First-principles data

Q: What does r2SCAN give for the (100) CaB2C2 surface (I4/mcm) (5.3 Å thick film)?
A: The electron affinity is 2.83 eV.

Task: estimate the WC result for the (010) AlGaInP3 surface (Cc) (17.8 Å thick film).
Answer: electron affinity 3.98 eV

Task: estimate the HSE06+D3(BJ) result for a sheet of HfSeHBr (R3m) (2 layers) (remark: doubtful).
Answer: electron affinity 4.95 eV

Task: estimate the HSE06 result for a (100) film of CuAsSe2 (about 8 Å thick (on the ordered crystal's own axes), with Bi for the outermost As).
Answer: electron affinity 3.87 eV